Crystal & Symmetry & Case & Theory & Remark & Result \\
\hline
Ir8Ni & I4/mmm & (100) surface, 8.1 Å film & PBEsol & - & surface formation energy 3.31 J m⁻² \\
SrAuZn3 & I4mm & neutral Sr vacancy, 25-atom cell, from the pure elements & r2SCAN+SOC & - & formation energy E_f 3.22 eV \\
germanium disulfide & I-42d & Mn_Ge, 1 in 10 & PBEsol & - & substitutional energy 0.83 eV \\
Nb6WIr intermetallic & Amm2 & vanadium incorporated on the niobium sublattice (site 1 of 4), 1 in 24 & PBEsol & - & substitutional energy 0.19 eV \\
Tl2ZrBr6 & - & (001) film, about 12 Å thick (on the ordered crystal's own axes), with Cl for the outermost Br & TM & - & ionization potential (IP) 6.61 eV \\
Ba2GeO2S2 & P21/m & (010)-oriented surface, 6.1 Å film & r2SCAN+D3(BJ) & - & E_vac − E_CBM 1.80 eV \\
CdZnSSe & Pmn21 & (100) surface, 14.2 Å film & Stillinger-Weber (force field) & - & surface formation energy 0.93 J m⁻² \\
Fe2Co2Al7 intermetallic & C2/m & - & EAM (force field) & - & average volume per atom 15.1 A^3/atom \\
AuCoF6 & P-1 & sheet, 1 layer & HSE12 & - & maximum local spin moment 3.270 μB \\
Zr4VC2N3 & Imm2 & neutral Zr vacancy (site 3 of 4), 30-atom cell & r2SCAN+SOC & - & D(E) averaged from about 0.4 eV below to about 0.4 eV above E_F 0.299 states/eV per atom \\
Ni2AuSn4 intermetallic & R-3m & (10-11)-oriented surface, 3.6 Å film & HSE06 & - & workfunction 4.18 eV \\
Ge2As2Te5 & P-3m1 & Pd_Ge, 12.5% Pd & TASK & - & calculated largest spacing between adjacent energy levels near the Fermi level 0.222 eV; calculated HOMO-LUMO gap 0.000 eV \\
strontium tin oxide (Sr3Sn2O7) & Cmcm & Cu_Sn, 1 in 4 & SevenNet-0 (machine-learned potential) & doubtful: the cell's symmetry or starting geometry may have kept it from a lower structure & substitutional energy 5.10 eV \\
Ga2Al3P4As & Imm2 & (010)-oriented surface, 7.8 Å film & PET-OMat-S+D3(BJ) (machine-learned potential) & - & surface formation energy 1.05 J m⁻² \\
Ir3Rh2 intermetallic & I4/mmm & (110)-oriented surface, 3.8 Å film & vdW-DF & - & workfunction 5.26 eV \\
calcium lanthanum zirconium oxide (CaLa2ZrO6) & P21/c & - & PBEsol & - & Debye temperature (elastic) 449.7 K \\